Simulation summary

Formula; Case; Functional; Remark; Result; lab value
beta-CSi; P substituting for Si (PSi); r²SCAN with HSE06 band edges + a hydrogenic model with r²SCAN's band mass; this method missed its lab check; "E(+1/0) - E_VBM 2.19 eV; E_CBM - E(+1/0) 0.04 eV"; CSi (6H, P63mc): defect level below the conduction band = 0.135 eV (for P, donor, deeper of two levels), defect level below the conduction band = 80 meV (for P, donor, hexagonal site)
monoclinic HfO2; interstitial Cu (Cu_i), net spin 0 μB at charge +3 and 1 μB at charge +2; r²SCAN; this method missed its lab check; "E(+3/+2) - E_VBM 0.28 eV; E_CBM - E(+3/+2) 4.30 eV"; -